Crystal  Symmetry  Functional  Remark  Bulk/shear modulus ratio  Longitudinal elastic wave velocity (vl) [km s⁻¹]  Transverse elastic wave velocity vt [km s⁻¹]  Debye-averaged speed of sound [km s⁻¹]  TD [K]  Amorphous limit of the lattice thermal conductivity [W/m·K]
FeTi₃S₆ (iron titanium sulfide)  R3̄  r²SCAN  -  1.33  6.02  3.68  4.07  466  1.1
Mg4In7Bi  C2/m  r²SCAN  metallic, and in good metals electrons carry most of the heat  4.46  2.99  1.24  1.40  143  0.36
Er2Mn2O7  Fd-3m  r²SCAN+U  -  1.70  7.03  4.04  4.48  603  1.7
Zr(BH₄)₄  P4̄3m  r²SCAN+rVV10  -  1.61  3.37  1.96  2.18  310  0.93